{"formula": "zinc blende ZnO with Li on 25% of the cation sites and Al on 25% of the cation sites", "case": "stress-free, one quasi-random Zn24Li12Al12O48 cell", "xc": "HSE06 on r2SCAN+rVV10 geometries", "remark": "not checked against measurements", "valence band top measured from that of the wurtzite phase, using anion alignment [eV]": -0.22, "conduction-band offset relative to the wurtzite phase, aligned at the anions [eV]": -0.03}
{"formula": "Zn-Ge codoped zincblende GaN with 16.7% and 16.7% of the cations replaced, respectively", "case": "fully relaxed Ga32Zn8Ge8N48 supercell, one special quasi-random structure", "xc": "HSE06 on r2SCAN+rVV10 geometries", "remark": "not checked against measurements", "valence band top measured from that of the wurtzite phase, using anion alignment [eV]": -0.36, "conduction-band offset relative to the wurtzite phase, aligned at the anions [eV]": -0.06}
{"formula": "rock salt ZnO with S on 8.33% of the anion sites", "case": "Zn48O44S4 periodic cell, no epitaxial constraint, relaxed lattice", "xc": "HSE06 on r2SCAN+rVV10 geometries", "remark": "not checked against measurements", "valence band top measured from that of the wurtzite phase, using anion alignment [eV]": 0.44, "conduction-band offset relative to the wurtzite phase, aligned at the anions [eV]": 0.19}